Calculated properties

formula & symmetry & method & result \\
\hline
monoclinic C2H4N4 & No. 9 & r2SCAN+rVV10 shifted to the HSE06 gap & n(0) 1.65; high-frequency relative permittivity 2.72; n at 589 nm 1.67; Δn(λ → ∞) 0.290; birefringence at a wavelength of 589 nm 0.305; V_d 47 \\
orthorhombic NiTaRb2S4 & No. 70 & r2SCAN+rVV10 & rubidium 4p occupation number per atom 6.0; centroid of the occupied Rb 4p PDOS (E_VBM = 0) -11.23 eV; nickel 3d occupation number per atom 8.7; centroid of the occupied Ni 3d PDOS (E_VBM = 0) -1.80 eV; tantalum 5d occupation number per atom 3.9; sulfur 3p occupation number per atom 4.7 \\